DFT results

1. monoclinic Bi2Sb4Se3Te6 (No. 8), two-dimensional crystal, 2 monolayers: HSE12s calculated band gap 0.78 eV
2. PbSn2SSe2 (I4/mmm), (110) surface, 5.9 Å film: HSE06 calculated band gap 1.35 eV